| Crystal | System | Method | Remark | Result |
|---|---|---|---|---|
| amorphous SiO2 with 4.1 OH per 100 Å² of surface | reaction [C4H12NSi]* + Ru(C6H6)(chd) → [C4H12NSi]Ru(C6H6)* + chd (Ru(C6H6)(chd) = (benzene)(1,3-cyclohexadiene)ruthenium) at a full inhibitor layer of bis(dimethylamino)dimethylsilane (bound by SiMe2(NMe2)2 + H* → SiC4H12N* + C2H7N; 2.1 per nm²), slab cell with a surface area of 1.45 nm² | HSE06-D3(BJ)//r2SCAN+rVV10 | not checked against measurements; from a constrained structure, not a true saddle; one patch of a glass that a learned potential made; the slab has a lower form; the true top may be higher | apparent barrier (transition state vs. separated reactants) 2.67 eV; E_TS − E_IS, with the adsorbed state as initial state (IS) 3.46 eV |
| hydrogenated amorphous silicon carbonitride (a-SiCN:H, 39 at.% H, Si36N22C28H54 cell) | reaction Si-N + H2S → Si-SH + H-N of one molecule with one Si-N bond, at one representative 1.73 Å Si–N bond, attacked Si coordinated by 2 N and 2 C, leaving N by 1 H and 2 Si at 121° and 123° to that bond | r2SCAN+rVV10 | barely checked against measurements; the glass is a bond-switching model; probably about 0.2 eV too low, to judge by coupled cluster on molecules; the attacked bond doesn't fully break | energy of the transition state with respect to the separated reactants (free molecule and glass) 1.50 eV; barrier height from the molecule's lowest-energy configuration adjacent to the bond 1.83 eV |